Ti₃MgC (Pm3̄m), Cu atom occupying a Mg lattice site (Cu_Mg), substituted fraction x = 1/7 by HSE06 => substitution energy E_sub -0.15 eV
Pt2PdZn4 (I4/mmm) by LDA => DOS near E_F (about ±0.4 eV) 0.291 states/eV per atom
Hf2Ti2S5Se3 (P3m1), Lu substituting for Hf (site 1 of 2), 1 in 8 by r2SCAN+D3(BJ) => lattice parameter a 3.579 Å, unit-cell edge length c 23.56 Å, average distance from the impurity site to the 6 nearest atoms 2.651 Å, change in cell volume per atom -0.031 %
Au₄Pd₂Ca (I4/mmm), (101) surface plane, 4.2 Å thick layer by PBEsol => vacuum work function 5.14 eV
InPt₅, film, in (010) orientation,, ~8 Å thick ({110} of the parent cubic lattice) by HISS => vacuum work function 5.31 eV
Ta4Cr7Mo (P2/m), far pair by r²SCAN => minimum distance between the two molybdenum atoms 4.910 Å
hexagonal MoTe₂, P atom occupying a Mo lattice site (P_Mo), substituted fraction x = 1/8 by HSE06 => computed HOMO-LUMO gap 0.000 eV
WO₂F₂ (Cc), 2D sheet, 2-layer-thick film by r2SCAN+rVV10 => cleaving energy 0.43 J/m^2
ZnAg₂FeO₄ (P2/m), neutral Ag-site vacancy (V_Ag) (site 1 of 2), 32-atom simulation cell, with respect to the elemental phases by r2SCAN+rVV10 (remark: doubtful: it includes the strain energy of another functional's geometry) => defect formation enthalpy ΔH_f 1.36 eV
Al₅Cu₃Co (I4̄m2) by HSE06 => DOS near E_F (about ±0.2 eV) 0.292 states/eV per atom, near-E_F spin polarization -6.64 %, largest on-site spin moment 1.927 μ_B
Cu₂Ta₃ (I4/mmm), neutral Ta-site vacancy (V_Ta) (9-fold site), 25-atom host supercell, Cu-rich regime by r2SCAN+SOC (remark: doubtful: it includes the strain energy of another functional's geometry) => defect formation enthalpy ΔH_f 2.87 eV
FePtO₂ (R3̄m) by TM => magnetization M 0.91 Bohr magnetons per atom
MgAu2AgAl2 (P-3m1), (11-20) surface, 9.0 Å film by LDA => vacuum work function 4.77 eV
ZrNi2Al5 (I4/mmm), (100) surface, 4.0 Å film by r²SCAN => mean nearest-neighbour (NN) spacing 2.463 Å, film thickness measured between the outermost atomic centers 2.177 Å, minimum interatomic distance 2.351 Å
InIr₃B (Pm3̄m), neutral B-site vacancy (V_B), 40-atom simulation cell, with respect to the elemental phases by PET-MAD-S 1.6 (machine-learned potential) => defect formation enthalpy ΔH_f 0.55 eV
IrRuO₄ (Cmmm), neutral interstitial O (Oᵢ), 24-atom simulation cell, with respect to the elemental phases by OFR2 (remark: doubtful: it includes the strain energy of another functional's geometry) => defect formation enthalpy ΔH_f 3.29 eV